First-principles data

Task: estimate the r2SCAN+rVV10 result for Ti_4 on single-layer WS₂ (most favorable adsorption geometry found, cluster unreacted with the surface) (remark: this method missed its lab check; the intact adatom is only metastable; rests on an intact structure that is metastable against reacting with the surface).
Answer: energy cost of splitting off one atom as an isolated adatom 1.11 eV

Task: estimate the PBEsol result for Mn6/Ti(0001) (most favorable adsorption geometry found, cluster unreacted with the surface) (remark: the same calculation in r2SCAN+rVV10 missed its lab check; includes a change of the slab's own moment; a larger cell may hold a lower, longer shape; the program warned about an electronic state; the slab's magnetism may be an artefact; its magnetic state differs between methods).
Answer: energy cost of splitting off one atom as an isolated adatom 0.36 eV

Task: estimate the r2SCAN+rVV10 result for a 4-atom Fe cluster on bare wurtzite ZnO(10-10) (lowest form found, unreacted with the surface) (remark: this method missed its lab check; rests on an intact structure that is metastable against reacting with the surface; the flat form isn't level).
Answer: energy cost of splitting off one atom as an isolated adatom 1.14 eV and E_frag (2 + 2 atoms, fragments adsorbed) 1.29 eV

Q: What does RPBE give for Zn_4 on TiN(111):NH, with NH in all sites of the next N layer (most favorable adsorption geometry found, cluster unreacted with the surface) (remark: the same calculation in r2SCAN+rVV10 missed its lab check; includes a change of depth between the clusters; a cluster changed between flat and heaped in this method; an idealized termination)?
A: The energy cost of splitting off one atom as an isolated adatom is 0.36 eV.

Q: What does RPBE give for a 4-atom Nb cluster on bare β-Mo2N(001) (lowest form found, unreacted with the surface) (remark: the same calculation in r2SCAN+rVV10 missed its lab check; rests on an intact structure that is metastable against reacting with the surface)?
A: The energy cost of splitting off one atom as an isolated adatom is 1.69 eV and the E_frag (2 + 2 atoms, fragments adsorbed) is 1.94 eV.

Task: estimate the r2SCAN+rVV10 result for a 4-atom Nb cluster on bare Si(100), with buckled dimers (p(2×2)) (lowest form found, unreacted with the surface) (remark: this method missed its lab check; may include a change of the surface itself; an atom lies within the surface; the intact adatom is only metastable; rests on an intact structure that is metastable against reacting with the surface; the flat form isn't level).
Answer: energy cost of splitting off one atom as an isolated adatom 1.18 eV

Task: estimate the PBEsol result for Bi_6/InP(110) (clean surface) (most favorable adsorption geometry found, cluster unreacted with the surface) (remark: the same calculation in r2SCAN+rVV10 missed its lab check; may include a change of the surface itself).
Answer: energy cost of splitting off one atom as an isolated adatom 1.22 eV

Q: What does r2SCAN+rVV10 give for Mg_5/ZrN(100) (clean surface) (most favorable adsorption geometry found, cluster unreacted with the surface) (remark: this method missed its lab check; a larger cell may hold a lower, longer shape; the program warned about an electronic state)?
A: The energy cost of splitting off one atom as an isolated adatom is 0.52 eV.

Q: What does PBEsol give for a 3-atom Fe cluster on monolayer 1T-HfS2 (lowest form found, unreacted with the surface) (remark: the same calculation in r2SCAN+rVV10 missed its lab check; a much lower form may have been missed; rests on an intact structure that is metastable against reacting with the surface; the heaped form may be barely stable, or a saddle)?
A: The energy cost of splitting off one atom as an isolated adatom is 0.05 eV.